{"formula": "amorphous InGaZnO4 of low density (4.75 g/cm³)", "case": "In atom (bonded to 4 O; 3.45 Å from the defect) at interstitial H (charge +1; as a hydroxyl; nearest metals Zn at 2.4 Å, Zn at 2.4 Å, Ga at 2.7 Å, In at 2.9 Å and Zn at 3.4 Å)", "xc": "LAK on r2SCAN geometries", "remark": "such values missed their lab check, which had only other elements; a learned potential made the glass", "¹¹⁵In NQCC (C_Q) [MHz]": 152}